1. Mn-for-Ni substitution at the (011) twin interface in MnP-type NiSi, Ni-site substitution, d = 3.1 Å from the GB plane, GB area per solute 0.66 nm²: r2SCAN (remark: not checked against measurements) solute binding energy relative to a substitutional site in bulk NiSi, negative if bound 0.02 eV